Experimentally, HfO2 (phase not stated) has a thermal conductivity of 1.14 W/(m K) (298 to 698 K).
Q: What does Boltzmann equation in r²SCAN give for ferroelectric orthorhombic HfO2?
A: The relative coherence contribution to the lattice thermal conductivity at room temperature (r2SCAN) is 3.39 %, the κL,max/κL,min at room temperature (r2SCAN, BTE) is 1.20, the minimum over directions of the lattice thermal conductivity κl at room temperature from r2SCAN Boltzmann transport is 10.26 W/m·K, the mean relative phonon linewidth at room temperature (r2SCAN) is 1.7 % and the κl,avg (300 K, phonon BTE, r2SCAN) is 11.02 W/m·K.